Simulation summary

1. low-density amorphous InGaZnO4 (5.53 g/cm³), O atom (bonded to 4 Zn; 2.97 Å from the defect) at an O vacancy (charge +2; the missing O was bonded to 1 In, 1 Ga and 2 Zn; nearest metals Ga at 2.4 Å, In at 2.5 Å, Zn at 2.5 Å, Zn at 2.8 Å and Ga at 3.2 Å): LAK on r2SCAN geometries (remark: such values missed their lab check; a learned potential made the glass) C_Q (e²qQ/h) of ¹⁷O 2.81 MHz
2. step NbI5* + Si* → NbI4* + SiI* on NbSi2(10-12) with Si termination: harmonic transition-state theory on rev-vdW-DF2 (remark: this method missed its lab check on barriers; only an estimate, as no saddle converged) lg(k_f/s⁻¹) at 200 °C, site-normalised, unit coverages 6.4, lg(k_f/s⁻¹) at 300 °C, site-normalised, unit coverages 7.5, lg(k_f/s⁻¹) at 400 °C, site-normalised, unit coverages 8.3
3. reaction cyclo[C(CCH3)CCHCHCH]* → cyclo[CCCHCHCH]* + CH3C* on Si-terminated CoSi2(111): optB88-vdW//rev-vdW-DF2 (remark: the same calculation in rev-vdW-DF2 missed its lab check) E_a from the adsorbed reactant 1.25 eV
4. La in place of Hf in a stack of (010) monoclinic HfO2 between (001) TiN electrodes, 2.8 Å off the electrode's outermost plane at interface 1, site: 7 O, 9.4×10¹³ per cm²: DFT (PBEsol) (remark: one site in one model) number of electrons transferred from the defect to the electrode (Bader) -0.36, net Bader charge of the La atom 2.06 e
5. α-quartz silicon dioxide, Sb dopant on a Si site, μ_tot(q = 0) = 1 μB, μ_tot(q = -1) = 0 μB, q = 0 in a metastable atomic configuration: r2SCAN meta-GGA (remark: such barriers missed their lab check, and real ones can be far lower) electron capture barrier E_b (classical, CCD, initial charge state q = 0) 0.72 eV, Marcus barrier for electron capture in charge state 0 0.67 eV, hole capture barrier E_b (classical, CCD, initial charge state q = -1) 1.16 eV, E_b (Marcus), hole capture, q = -1 0.64 eV
6. otherwise hydrogen-covered (000-1) face of 4H-SiC with bilayer steps, reaction SiCl2(g) → SiCl2* (addition to dangling bonds; the Si atom bridges the two sites) at an atom of a step's edge and a top atom bonded to it (bare Si and bare C), 2.62 nm² simulation cell: rev-vdW-DF2//r2SCAN+rVV10 (remark: not checked against measurements) overall reaction energy, from the separated reactants to the product -2.21 eV
7. amorphous InGaZnO_x (In/Ga/Zn molar ratio 2/1/1), O atom (bonded to 3 In and 1 Zn at 2.01 to 2.21 Å), sample 7, generated by quenching, no defect introduced: LAK on r2SCAN geometries (remark: such values missed their lab check; a learned potential made the glass) C_Q (e²qQ/h) of ¹⁷O -1.36 MHz
8. dissociation of C2H3O2S⁻ into H⁺ and C2H2O2S²⁻ in water, ligand, in any protonation state: thioglycolate: ωB97M-V/SMD//B3LYP-D4 with 12 explicit outer waters (remark: the method's mean absolute error on like measurements is 1.1 log units) pK_a at 25 °C 7.7, standard Gibbs free energy of reaction at 25 °C 44.0 kJ/mol
9. TiCuGe in Pnma, r2SCAN structure, axes b < a < c: DFT (PBEsol) areal ballistic conductance for transport normal to the (001) plane 0.322 ×10¹⁵ S/m², areal ballistic conductance for transport normal to the (100) plane 0.490 ×10¹⁵ S/m², areal ballistic conductance for transport normal to the (010) plane 0.317 ×10¹⁵ S/m², areal ballistic conductance for transport normal to the (110) plane 0.363 ×10¹⁵ S/m², areal ballistic conductance for transport normal to the (101) plane 0.448 ×10¹⁵ S/m², areal ballistic conductance for transport normal to the (011) plane 0.320 ×10¹⁵ S/m²
10. cubic indium sesquioxide, La dopant on an In site, In(C2) site, q = 0: r2SCAN + T-matrix and Boltzmann transport (remark: this method missed its lab check) defect concentration giving Δκ_L/κ_L,0 = −10% at 300 K 7.4e+19 per cm³
11. the reaction CCHCH(O)CHCHC* → CCHCHC(O)CHC* + H* on Ru(10-15): harmonic transition-state theory on RPBE//rev-vdW-DF2 decadic logarithm of the forward rate coefficient in s⁻¹ at 200 °C 7.0, decadic logarithm of the forward rate coefficient in s⁻¹ at 300 °C 8.2, decadic logarithm of the forward rate coefficient in s⁻¹ at 400 °C 9.1, log10 of the backward rate constant in site⁻¹ s⁻¹ at 300 °C and unit coverages 0.7
12. free pair of neutral helium and hafnium atoms, minimum-energy electronic state among those found: scalar-relativistic r2SCAN ΔE from the lowest to the next-lowest electronic configuration found at R = 2.2 Å 0.15 eV, ΔE from the lowest to the next-lowest electronic configuration found at R = 2.4 Å 0.10 eV, ΔE from the lowest to the next-lowest electronic configuration found at R = 2.6 Å 0.06 eV, ΔE from the lowest to the next-lowest electronic configuration found at R = 2.8 Å 0.02 eV, ΔE from the lowest to the next-lowest electronic configuration found at R = 3.25 Å 0.02 eV